{"formula": "Mo₂Ir", "sg": "I4/mmm", "xc": "PBEsol+DMFT", "remark": "doubtful: differences from other cells or methods may come from unequal k-meshes, smearings or other settings", "m*/m_band": 1.075}
{"formula": "AuCd-type MoIr", "xc": "PBEsol+DMFT", "remark": "doubtful: differences from other cells or methods may come from unequal k-meshes, smearings or other settings", "m*/m_band": 1.071}
{"formula": "TiTaNb2N4", "sg": "P4mm", "case": "on the lattice of HfTaNb2N4", "xc": "PBEsol+DMFT", "remark": "doubtful: differences from other cells or methods may come from unequal k-meshes, smearings or other settings", "m*/m_band": 1.120}